## orthorhombic Ga₂Te₃ (space group Imm2, #44)
r2SCAN+rVV10 results
ratio of bulk modulus to shear modulus: 1.58
speed of longitudinal sound waves: 3.16 km/s
transverse sound velocity: 1.85 km/s
average sound velocity: 2.05 km/s
Debye temperature TD: 194 K
minimum lattice thermal conductivity κ_min: 0.38 W/m·K
measured: Ga2Te3 (zinc-blende, F-43m): Debye temperature = 245 K (polycrystal, from elastic constants, sound velocities)

## tetragonal Ta₄NbMn (space group P4/mmm, #123)
r2SCAN results
remark: metallic, and in good metals electrons carry most of the heat
ratio of bulk modulus to shear modulus: 2.76
speed of longitudinal sound waves: 4.65 km/s
transverse sound velocity: 2.30 km/s
average sound velocity: 2.58 km/s
Debye temperature TD: 300 K
minimum lattice thermal conductivity κ_min: 0.79 W/m·K

## HfTa5Nb4 (space group P4/mmm)
r2SCAN results
remark: metallic, and in good metals electrons carry most of the heat
ratio of bulk modulus to shear modulus: 3.53
speed of longitudinal sound waves: 4.31 km/s
transverse sound velocity: 1.95 km/s
average sound velocity: 2.20 km/s
Debye temperature TD: 248 K
minimum lattice thermal conductivity κ_min: 0.65 W/m·K

## Ca3In2As4 (space group Pnnm)
r2SCAN+rVV10 results
ratio of bulk modulus to shear modulus: 1.53
speed of longitudinal sound waves: 4.52 km/s
transverse sound velocity: 2.67 km/s
average sound velocity: 2.96 km/s
Debye temperature TD: 299 K
minimum lattice thermal conductivity κ_min: 0.63 W/m·K

## hexagonal La₃Pt₂AgIn₃ (space group P6̄2m, #189)
r2SCAN results
remark: metallic, and in good metals electrons carry most of the heat
ratio of bulk modulus to shear modulus: 2.53
speed of longitudinal sound waves: 3.67 km/s
transverse sound velocity: 1.86 km/s
average sound velocity: 2.09 km/s
Debye temperature TD: 214 K
minimum lattice thermal conductivity κ_min: 0.49 W/m·K

## cubic Cu₃CoSe₄ (space group P4̄3m, #215)
r2SCAN results
remark: metallic, and in good metals electrons carry most of the heat
ratio of bulk modulus to shear modulus: 1.93
speed of longitudinal sound waves: 3.32 km/s
transverse sound velocity: 1.84 km/s
average sound velocity: 2.05 km/s
Debye temperature TD: 223 K
minimum lattice thermal conductivity κ_min: 0.52 W/m·K

## monoclinic Ru₂Sb₃P (space group Pm, #6)
r2SCAN results
ratio of bulk modulus to shear modulus: 1.46
speed of longitudinal sound waves: 5.58 km/s
transverse sound velocity: 3.34 km/s
average sound velocity: 3.69 km/s
Debye temperature TD: 406 K
minimum lattice thermal conductivity κ_min: 0.93 W/m·K

## NiAuBi3 (space group P21/m)
r2SCAN+rVV10 results
remark: metallic, and in good metals electrons carry most of the heat
ratio of bulk modulus to shear modulus: 3.27
speed of longitudinal sound waves: 2.64 km/s
transverse sound velocity: 1.23 km/s
average sound velocity: 1.39 km/s
Debye temperature TD: 142 K
minimum lattice thermal conductivity κ_min: 0.34 W/m·K

## orthorhombic RbAuSe (space group Cmcm, #63)
r2SCAN+rVV10 results
ratio of bulk modulus to shear modulus: 2.36
speed of longitudinal sound waves: 2.14 km/s
transverse sound velocity: 1.11 km/s
average sound velocity: 1.24 km/s
Debye temperature TD: 118 K
minimum lattice thermal conductivity κ_min: 0.24 W/m·K

## monoclinic Ba₄YPt₃O₁₂ (space group C2/m, #12)
r2SCAN results
remark: metallic, and in good metals electrons carry most of the heat
ratio of bulk modulus to shear modulus: 2.75
speed of longitudinal sound waves: 4.57 km/s
transverse sound velocity: 2.26 km/s
average sound velocity: 2.54 km/s
Debye temperature TD: 306 K
minimum lattice thermal conductivity κ_min: 0.83 W/m·K

## tetragonal Ti₅AgZn₄ (space group P4/mmm, #123)
r2SCAN results
remark: metallic, and in good metals electrons carry most of the heat
ratio of bulk modulus to shear modulus: 1.85
speed of longitudinal sound waves: 5.57 km/s
transverse sound velocity: 3.12 km/s
average sound velocity: 3.47 km/s
Debye temperature TD: 413 K
minimum lattice thermal conductivity κ_min: 1.0 W/m·K

## tetragonal NbGaAl₂ (space group I4̄m2, #119)
r2SCAN results
remark: metallic, and in good metals electrons carry most of the heat
ratio of bulk modulus to shear modulus: 1.24
speed of longitudinal sound waves: 7.02 km/s
transverse sound velocity: 4.38 km/s
average sound velocity: 4.82 km/s
Debye temperature TD: 575 K
minimum lattice thermal conductivity κ_min: 1.4 W/m·K